Calculated properties

formula  space group  system  method  remark  result
4H-SiC  P63mc  Re on Si's site, 4H polytype, charge +1, spin 1, on the quasi-cubic site of Si, about C3v symmetry, nucleus: C with 4 Si at 1.87 to 1.90 Å, 4.75 Å from the atom with the most spin, mean of 6 alike  r²SCAN on HSE06 geometries  -  net spin on the atom (in its Voronoi cell) 0.003 electrons
hexagonal tantalum nitride  P$\bar{6}$m2, hexagonal  Sc dissolved, chemical potentials bounded by the elemental phases or spontaneous vacancy formation, competing compounds not considered  PBEsol on r²SCAN geometries  the same calculation in r2SCAN missed its lab check  equilibrium activation energy of diffusion by Ta vacancies, from its most stable site (Ta-rich) 7.00 eV; equilibrium activation energy of diffusion by Ta vacancies, from its most stable site (N-rich) 4.33 eV
(010) 180° DW in polar Pca21-phase HfO$_2$  -  Pbca-like wall (tetragonal mode reversed, polar layers in register), ε$_a$ = 0%, ε$_b$ = -1.5%  DFT (r2SCAN)  not checked against measurements  barrier for the whole wall to move one step (with oxygen staying in its cation tetrahedron) 603.2 mJ/m²; change in polarization across the wall (with oxygen staying in its cation tetrahedron) 109.1 μC/cm²
thermal ALD of Cu on Cu(111) from Cu(hfac)2, then O2, then H2  -  doses: 10 Pa for 2 s then 100 Pa for 10 s then 100 Pa for 10 s, with 5 s purges, hfac: hexafluoroacetylacetonate  a mean-field microkinetic model on r²SCAN+rVV10//rev-vdW-DF2 (worse than guessing on published processes)  this model missed its lab check; the precursor already loosens a ligand as it lands; the model has no sink for the precursor's carbon, so any that stays limits growth; saturation is unsure, as dense layers rebuild the surface; no growth of Cu, with solid C favoured; that may be false, as this functional puts deposition too far uphill  net Cu growth per cycle (100 °C) 0.00 atoms/nm²
wurtzite AlN  P63mc  Ag on Al's site, net spin 1 μB at charge -1 and 0 μB at charge -2  DFT (r2SCAN)  -  mass-weighted displacement ΔQ between the charge states (-1/-2) 1.97 amu^½ Å; largest displacement of an atom between the charge states (-1/-2) 0.22 Å
N adsorbed on Al/Ni-terminated NiAl(110)  -  least strongly bound atom of the N adlayer (5.7 nm⁻², 4 per cell), lowest-energy site, other adatoms remaining on the surface  rev-vdW-DF2  -  height of N above the clean surface's top atoms 0.82 Å; distance from N to the nearest Ni 1.82 Å; distance from N to the nearest Al 1.83 Å; distance from N to the nearest other N of the layer 3.12 Å; Bader charge of N -1.68 e
a-In-Zn-O (cation ratio In:Zn = 1:1)  -  In atom (bonded to 6 O; 2.65 Å from the defect) at interstitial H (charge -1; as a hydroxyl; nearest metals In at 2.5 Å, In at 2.7 Å, In at 2.8 Å, In at 2.8 Å and In at 3.1 Å)  HSE06 on r²SCAN geometries  such values missed their lab check, which had only other elements; a learned potential made the glass; it may ionize in a larger cell; metals trap two of the electrons, and in HSE06 such forms are almost never as stable as charge +1  quadrupole coupling C_Q of ¹¹⁵In 146 MHz
F at a subsurface interstitial site of the Al/Co-terminated CoAl(110) surface  -  7 F adatoms per cell (10.3 nm⁻²), the most weakly bound one moved to its preferred site between 2.15 and 4.3 Å deep while the rest remain adsorbed  BEEF-vdW on rescaled rev-vdW-DF2 geometries  the same calculation in rev-vdW-DF2 missed its lab check on pure metals; reference state: magnetic, but relaxed without spin; reference state: metastable, as a structure with another adatom moved lies lower  energy relative to F on the surface 4.03 eV
first intermediate in the aqueous cleavage of the B-O bond of B(OH)2-OSi(OH)3 (a cluster model of borosilicate glass) by HF  -  4 further explicit waters, etchant at 1 mol/L, associative path; at this point: adduct  B3LYP-D4/C-PCM  -  B-O distance (bond to the leaving group) 1.464 Å; B-F distance (new bond) 1.441 Å; angle between the new bond and the bond to the leaving group 106 degrees
a-In-Ga-O (cation ratio In:Ga = 1:2)  -  O atom (bonded to 2 In and 1 Ga; 1.59 Å from the defect) at interstitial H (charge +1; as a hydroxyl; nearest metals Ga at 2.4 Å, Ga at 2.5 Å, In at 2.6 Å, Ga at 2.9 Å and In at 3.3 Å)  LAK on r²SCAN geometries  such values missed their lab check; a learned potential made the glass; includes a lasting rearrangement of the glass  quadrupole coupling C_Q of ¹⁷O -3.54 MHz
InGaZnO$_4$ (amorphous, surface OH: 6.9 nm⁻²)  -  band of the Hf-O stretch of O bonded to Ga and Hf (mixed with the Ga-O stretch of O bonded to Ga and Hf; one mode per cell) at the reacting site after the step O-H* + HfCl4 → O-HfCl3* + HCl, cell area 1.2 nm²  r²SCAN+rVV10  not checked against measurements; one small patch, and a learned potential made the glass; the product may have lower forms  infrared intensity (per cell, field normal to the surface) 55 km/mol
bare Ge(100), with buckled dimers (p(2×2))  -  Al atom (bonded to 3 C, and to 2 Ge of the surface) of intact adsorbed AlMe3, coverage 0.78 per nm²  PBEsol ΔSCF on r²SCAN+rVV10 geometries  its lab check passed, but had no case like this; its calibration, in a metal, may not carry over; at best metastable, as a reacted form is lower  core-level Al 2p3/2 binding energy (from the vacuum level of the adsorbate-free surface, calibrated to one measured line) 78.23 eV
reaction Ru(dmbd)(CO)3* → Ru(dmbd)(CO)2* + CO* on Ru(0001) precovered with 7.5 CO per nm²  -  1.59 nm² cell, dmbd: 2,3-dimethylbutadiene  rev-vdW-DF2  -  Ru-C distance in the transition state (breaking bond) 2.63 Å; magnitude of the transition state's imaginary frequency (rigid slab) 112 cm-1; net Bader charge on the adsorbate in the transition state -0.72 e; zero-point correction to the forward barrier -0.01 eV
amorphous phase of In-Ga-Zn-O with 3:2:1 cation stoichiometry  -  O atom (bonded to 2 In and 1 Ga; 3.17 Å from the defect) at an O vacancy (charge +2; the missing O was bonded to 1 In and 2 Ga; nearest metals In at 2.2 Å, Ga at 2.4 Å, Ga at 3.2 Å, In at 3.7 Å and Ga at 3.8 Å)  DFT (r2SCAN)  such values missed their lab check; a learned potential made the glass  quadrupole coupling C_Q of ¹⁷O 4.83 MHz; field-gradient asymmetry η 0.54
perovskite-phase BaTiO$_3$ with 1 zinc and 2 niobium co-substituted for titanium in every 8 formula units  -  most favorable arrangement found, cell and ions relaxed, space group Cm (No. 8), referred to pseudo-cubic axes a ≤ b ≤ c  r²SCAN+rVV10  not checked against measurements  lattice constant a 4.027 Å; lattice constant b 4.044 Å; lattice constant c 4.044 Å; volume per formula unit 65.86 Å³; mean bond angle at the anions that join octahedra 173.8 degrees; largest deviation of a cell angle from 90° 0.2 degrees
H-covered Nb(110) at a coverage of 1.1 H atoms/nm², starting from the clean surface  -  0.92 nm² surface cell  r²SCAN+rVV10  -  mean Bader charge (added H bonded to 3 Nb) -0.61 e; mean H-Nb bond length (added H bonded to 3 Nb) 2.041 Å
reaction Ru(dmbd)(CO)3* → Ru(CO)3* + dmbd* on Al-terminated RuAl(100) precovered with 14.9 Al per nm²  -  1.61 nm² cell, dmbd: 2,3-dimethylbutadiene  optB88-vdW//rev-vdW-DF2  the same calculation in rev-vdW-DF2 missed its lab check on clean surfaces' barriers; the barrier may be far too high, as the path may not begin at the reactant's lowest pose; the layer is metastable; only an estimate, as no saddle converged; further bonds break past the saddle  energy of the transition state relative to the gas-phase reactant -0.95 eV
amorphous phase of In-Ga-Zn-O with 1:4:1 cation stoichiometry  -  O atom (neighbours Ga at 1.82 Å (which has 4 O), Ga at 1.87 Å (4 O), Ga at 1.99 Å (5 O)), quenched structure 1, no defects, broadening of 1 eV, energy axis shifted so the ZnO peak matches experiment  r²SCAN with a full core hole  not checked against measurements; a learned potential made the glass  peak cross-section of the O K-edge absorption (1st of 2 peaks) 1.01 Mb; peak cross-section of the O K-edge absorption (2nd of 2 peaks) 1.11 Mb
product complex of the gas-phase protolysis Ru(CH3)Cp(CO)2 + HI → Ru(CH3)I(CO)2 + CpH  -  multiplicity = 1  ωB97X-D3(BJ)  -  Ru-C distance (bond that the reaction breaks) 2.17 Å; Ru-C Mayer bond order (bond that the reaction breaks) 2.06; H-I distance (bond that the reaction breaks) 2.74 Å; H-I Mayer bond order (bond that the reaction breaks) 0.00; Ru-I distance (bond that the reaction forms) 2.74 Å; Ru-I Mayer bond order (bond that the reaction forms) 0.82
amorphous In-Zn oxide (In:Zn = 1:2)  -  Zn atom (neighbours O at 2.00, 2.02 and 2.06 Å; H at 1.61 Å; nearest metal Zn at 3.07 Å; 1.61 Å from the defect) at an O vacancy with one H 2.4 Å away (charge -1; as H on metal; the missing O was bonded to 2 In and 2 Zn; the metals nearest to the vacant site are In at 1.8 Å, Zn at 2.2 Å, In at 2.4 Å, Zn at 2.4 Å and Zn at 3.5 Å)  LAK ΔSCF on r²SCAN geometries  not checked against measurements; a learned potential made the glass; it may ionize in a larger cell; metals trap two of the electrons, and in HSE06 such forms are almost never as stable as charge +1; without the cell's charged background, about 0.2 eV higher per unit of positive charge  core-level Zn 2p binding-energy shift (relative to its element's mean in the defect-free film) 0.04 eV
Cu adatom on pseudomorphic 2 ML Ru/Pt(111)  -  -  DFT (PBEsol)  not checked against measurements; the added element's arrangement is assumed  hopping diffusion barrier in the easiest direction 0.136 eV
reaction Mo(PhEt)2* + O* → Mo(PhEt)* + cyclo[C(CH2CH3)(O)CHCHCHCHCH]* on Mo(321) precovered with 7.8 O per nm²  -  1.67 nm² cell, PhEt: ethylbenzene  harmonic transition-state theory on r²SCAN+rVV10//rev-vdW-DF2  the same calculation in rev-vdW-DF2 missed its lab check on clean surfaces' barriers; a pose with a barely broken bond is lower; an adsorbate's ring lies on the surface, and has nearly left its metal; an adsorbed state may be short-lived; the layer rearranges into a higher form than its reference, and a lower one may exist; the barrier may be far too high, as the path may not begin at the reactant's lowest pose; the path may rise further; the barrier may be too low, as DFT didn't follow the whole path; a lower path may have been missed; only an estimate, as no saddle converged; may be too fast, as any rise to the separated fragments isn't counted  log10 of the forward rate constant in s⁻¹ (200 °C, per site at unit coverages) -38.9; log10 of the forward rate constant in s⁻¹ (300 °C, per site at unit coverages) -30.2; log10 of the forward rate constant in s⁻¹ (400 °C, per site at unit coverages) -24.1
elementary step MoO$_2$Br$_2$* → MoO$_2$Br* + Br* on the Si termination of tetragonal MoSi$_2$(112) at 7.3 nm⁻² H precoverage  -  surface cell area 1.24 nm²  RPBE//rev-vdW-DF2  the surface itself rearranges; the layer rearranges into a higher form than its reference, and a lower one may exist; the saddle has no imaginary mode on a rigid slab  activation barrier from the adsorbed reactant 0.81 eV
triclinic ordered GeSe$_{0.75}$S$_{0.25}$  P$\bar{1}$, triclinic  Si$_\text{Ge}$ defect, ordered alloy, Wyckoff position 2i with 1 S and 2 Se neighbors at an average distance of 2.53 Å  r²SCAN+rVV10 with HSE06 band edges  -  only stable charge 0.00 e
layered hexagonal (held flat) Zn0.67Mg0.33O with La on 12.5% of the cation sites and compensating vacancies on 6.25% of the cation sites  -  stress-free, one quasi-random Zn23Mg16La6O48 cell  HSE06 on r²SCAN+rVV10 geometries  this method missed its lab check  computed band gap (counting any defect levels) 3.19 eV
aqueous reaction CH$_3$C(O)OOH + SiF$_3$(Ge(GeH$_3$)$_3$) → CH$_3$COOH + SiF$_3$(OGe(GeH$_3$)$_3$)  -  undissociated species, c = 1 mol/L, pure H2O as implicit solvent only  PBE0-D3(BJ)/SMD//B3LYP-D4  checked against only a few measurements  Gibbs energy of reaction at 25 °C -430.7 kJ/mol
zinc and zirconium co-doped AlN, hexagonal BN-like polymorph with planarity enforced, 16.7% and 16.7% of cation sites respectively  -  pinned to the wurtzite polymorph's (0001) surface mesh, biaxial in-plane strain of 0%, cation disorder from a single Al$_{32}$Zn$_8$Zr$_8$N$_{48}$ SQS  r²SCAN+rVV10  -  mean Bader charge of Al 2.52 e; mean Bader charge of Zn 1.11 e; mean Bader charge of Zr 2.29 e; mean Bader charge of N -2.24 e
O vacancy with added H and OH near the interface of SiO2 on Si(001) (model 3)  -  z = 0.4 Å into amorphous SiO$_2$, with z = 0 at interface 1  hybrid DFT (HSE06)  one site in one model; one charge is only metastable; a lower structure may be missing; its depth differs with its charge; this method missed its lab check  transition level above valence band of Si (+2/0) -0.54 eV
α-cristobalite SiO$_2$(101) surface with 4.9 single silanol groups per nm²  -  Sb atom (in C6H18ClInSbSi2; bonded to 2 Si and In) of the adsorbed product of the step O-InCl2* + Sb(SiMe3)3 → O-InCl(Sb(SiMe3)2)* + SiMe3Cl (earlier: InCl3 monomer binds at O-H and loses Cl as HCl), coverage 0.61 × 10¹⁴ cm⁻²  r²SCAN ΔSCF on r²SCAN+rVV10 geometries  its lab check passed, but had no case like this; its calibration, in a metal, may not carry over; the product may have lower forms; less sure, as electrons probably drifted into a level that the hole pulls down  core-level Sb 3d5/2 binding energy (from the vacuum level of the adsorbate-free surface, calibrated to one measured line) 533.57 eV
fluorinated wurtzite ZnO(10-10), with 11.9 F per nm²  -  F atom (in F5Mo; bonded to Mo, and to Zn of the surface; F-Mo 2.09 Å, F-surface Zn 1.91 Å) of reacted MoF6 (split into F5MoO (with O from the slab, on Zn) and F (on Zn)), coverage 0.75 per nm²  PBEsol ΔSCF on r²SCAN+rVV10 geometries  its lab check passed, but had no case like this; the surface is metastable, as it has a lower form; other products may be lower  core-level F 1s binding energy (from the vacuum level of the adsorbate-free surface, calibrated to one measured line) 691.26 eV
Cl substituting for Co at the Σ5 (310)[001] symmetric tilt grain boundary in fluorite CoSi2  -  substituting for Co 0.2 Å from the boundary plane, one solute atom per 0.89 nm²  DFT (r2SCAN)  not checked against measurements  segregation energy from a substitutional site in bulk CoSi2 (negative if bound) -0.24 eV
interstitial hydrogen near the interfaces of SiO$_2$ with the two polar faces of 4H-SiC (model 3)  -  2.3 Å into the 4H-SiC from interface 2, the C face, (000-1), of 4H-SiC against SiO2, bonded to 1 C at charge +1, bonded to 3 Si at charge -1  TASK  one site in one model; its depth differs with its charge; the same calculation in HSE06 missed its lab check  effective correlation energy U (charge 0) -1.46 eV